Computed values

At the DFT-PBEsol level, a neutral vacant F site (11-fold site) in CaF$_{2}$ (P-62m) (54-atom cell, Ca-rich) shows a defect formation energy of 0.63 eV.
According to DFT-r2SCAN, neutral Se on the Au site (6-fold site) in ScAuOSe (P2$_{1}$) (32-atom cell, from the pure elements) (remark: doubtful: it includes the strain energy of another functional's geometry) has a defect formation energy of 0.47 eV.
At the WC level, neutral La on the Ba site in BaLa$_{2}$Se$_{3}$ (P-3m1) (24-atom cell, from the pure elements) (remark: doubtful: it includes the strain energy of another functional's geometry) shows a defect formation energy of 0.69 eV.
At the DFT-HSE06 level, a neutral Hf self-interstitial in Cs$_{2}$Li$_{2}$HfSe$_{4}$ (C222) (36-atom cell, from the pure elements) shows a defect formation energy of 2.07 eV.
According to PET-OMAD-S (machine-learned potential), a neutral Rh vacancy (site 1 of 2) in BaRh2Si9 (P-1) (48-atom cell, from the pure elements) has a defect formation energy of 4.17 eV.
At the DFT-r2SCAN level, the neutral Li interstitial in HfGe$_{3}$O$_{8}$ (P2/m) (48-atom cell, from the pure elements) shows a defect formation energy of -0.16 eV.
According to DFT-PBEsol, a neutral Y-on-Pb antisite in Y5NiPb3 (P63/mcm) (36-atom cell, from the pure elements) has a defect formation energy of 2.36 eV.
At the r2SCAN+SOC level, a neutral vacant Sc site (8-fold site) in Sc$_{3}$Rh$_{4}$Ga (R-3m) (32-atom cell, from the pure elements) shows a defect formation energy of 3.64 eV.
According to optB88-vdW, neutral Ga on the Ge site in YGaGe (P3m1) (24-atom cell, from the pure elements) (remark: doubtful: it includes the strain energy of another functional's geometry) has a defect formation energy of -0.17 eV.
At the MACE-MPA-0 (machine-learned potential) level, a neutral O vacancy (next to 1 Si and 2 Ti) in HfTi2SiO8 (P2) (24-atom cell, from the pure elements) shows a defect formation energy of 5.17 eV.
According to DFT-r2SCAN, neutral Ti on the Ta site (next to 5 Si, 6 Ta and 4 Ti) in Ti$_{5}$Ta$_{5}$Si$_{6}$ (Amm2) (32-atom cell, from the pure elements) has a defect formation energy of -0.24 eV.
At the HSE06+D3(BJ) level, a neutral vacant Te site (site 1 of 2) in In$_{2}$Ga$_{2}$Se$_{3}$Te (P3m1) (48-atom cell, from the pure elements) (remark: doubtful: it includes the strain energy of another functional's geometry) shows a defect formation energy of 2.90 eV.
At the DFT-PBEsol level, neutral Ga on the Sn site in Ba$_{5}$Ga$_{2}$Al$_{3}$Sn (P-6m2) (44-atom cell, from the pure elements) shows a defect formation energy of 1.32 eV.
According to DFT-PBEsol, a neutral vacant Te site (next to 3 Cd and 1 Mg) in MgCd$_{3}$SeTe$_{3}$ (Amm2) (32-atom cell, from the pure elements) has a defect formation energy of 2.68 eV.
According to PET-OMAD-S (machine-learned potential), a neutral vacant Zr site in Zr$_{2}$Pd$_{3}$Te$_{10}$ (P-1) (30-atom cell, from the pure elements) (remark: doubtful: it includes the strain energy of another functional's geometry) has a defect formation energy of 3.63 eV.
According to DFT-PBEsol, neutral Zr on the Ti site in ZrTi$_{2}$O$_{6}$ (C2) (36-atom cell, from the pure elements) has a defect formation energy of -0.35 eV.
According to DFT-HSE06, a neutral vacant Ta site (site 1 of 3) in Ta$_{3}$W$_{3}$Mo (Cm) (28-atom cell, from the pure elements) (remark: doubtful: it includes the strain energy of another functional's geometry) has a defect formation energy of 4.01 eV.
According to r2SCAN+rVV10, neutral Fe on the Si site in Fe$_{6}$BSi$_{2}$ (P31m) (27-atom cell, from the pure elements) has a defect formation energy of 1.65 eV.
According to DFT (LDA), a neutral Se vacancy (next to 4 Cd) in Cd4ZnS3Se2 (Cm) (30-atom cell, from the pure elements) (remark: doubtful: it includes the strain energy of another functional's geometry) has a defect formation energy of 2.87 eV.
According to DFT-PBEsol, a neutral Mo-on-W antisite in NbWMo2 (Fm-3m) (32-atom cell, from the pure elements) has a defect formation energy of 0.08 eV.
According to DFT-r2SCAN, a neutral Fe vacancy in Sc2FeAu (P4/mmm) (32-atom cell, from the pure elements) has a defect formation energy of 0.28 eV.
According to rVV10, a neutral vacant S site (site 3 of 7) in W$_{3}$SnS$_{7}$Se (P3m1) (36-atom cell, from the pure elements) (remark: doubtful: the cells may differ in a second way, such as a distortion that only some of them made, so their differences needn't come from the stated change) has a defect formation energy of -1.13 eV.
At the DFT-r2SCAN level, neutral La on the Sr site in SrLa$_{2}$InN (P4/mmm) (30-atom cell, from the pure elements) shows a defect formation energy of -0.57 eV.
According to DFT-r2SCAN, a neutral vacant Cr site (next to 4 Cr and 4 V) in VCr$_{5}$ (Cmmm) (24-atom cell, V-rich) has a defect formation energy of 3.18 eV.